DFT-r2SCAN gives O vacancy near the amorphous SiO2/amorphous InGaZnO4 interface (model 2) (depth in a-SiO2 = 0.5 Å, relative to interface 2) (remark: one site in one model; shallow levels aren't counted; includes a wider rearrangement of the stack) a stable charge state across the a-InGaZnO4 band gap of 2 e. TASK predicts that O vacancy near the amorphous Al2O3/amorphous InGaZnO4 interface (3.9 Å from interface 2 in a-InGaZnO4, coordinated by 3 Ga and 1 Zn) (remark: one site in one model; shallow levels aren't counted; a lower structure may be missing) has a stable charge state across the a-InGaZnO4 band gap of 2 e. DFT-HSE06 predicts that an O vacancy near the interface of amorphous HfO2 on amorphous InGaZnO4 (5.7 Å into the amorphous HfO2 from interface 1, at a site bonded to 3 Hf) (remark: one site in one model; shallow levels aren't counted; a lower structure may be missing) has a stable charge state across the a-InGaZnO4 band gap of 2 e.